Simulation summary

According to hybrid DFT (HSE06), Se substituting for N (site 2 of 2) in Ta2N in P-31m (1 in 9) has a DOS near E$_F$ (about ±0.4 eV) of 0.322 states/eV per atom.